Computed values

ScHfInGa [No. 99] was studied in r2SCAN, where its mean Bader effective charge Q<sub>B</sub> of Sc equals 1.26 e, its mean Bader effective charge Q<sub>B</sub> of Hf equals 0.88 e, its mean Bader effective charge Q<sub>B</sub> of In equals -0.92 e and its mean Bader effective charge Q<sub>B</sub> of Ga equals -1.22 e.